First-principles data

formula & system & method & remark & result \\
\hline
GaN & Ca dopant on a Ga site (CaGa), charge +1, spin 1, about Cs symmetry, nucleus: Ga with 4 N at 1.92 to 1.96 Å, 1.96 Å from the atom with the most spin, mean of 4 alike & HSE & - & ⁶⁹Ga quadrupolar coupling constant C$_Q$ 21.8 MHz; EFG asymmetry (V$_{xx}$ − V$_{yy}$)/V$_{zz}$ 0.30; net spin within the atom's Voronoi cell -0.008 electrons; PAW-sphere s spin population of the atom -0.006 electrons; p-projected spin magnetization within the atom's PAW sphere -0.011 electrons; atomic d spin population ρ$_d$ (PAW sphere) 0.009 electrons \\
monoclinic Ga$_2$O$_3$ & Ca–vacancy defect pair (CaGa–VO), charge +2, spin 1/2, on the Ga site with 4 O at a mean 1.84 Å and the O site with 3 Ga at a mean 1.91 Å, about C1 symmetry, nucleus: Ga with 6 O at 1.92 to 2.08 Å, 2.06 Å from the atom with the most spin & DD-PBE0 on HSE06 geometries & the sign means little, as η is near 1 & ⁶⁹Ga quadrupolar coupling constant C$_Q$ -13.2 MHz \\